We ran GGA-PBE on the rutile-type tungsten dioxide(100) surface (film thickness 7.5 Å) and found that its WF is 6.0 eV. As measured, WO2 (P21/c) has a work function of 4.95 eV.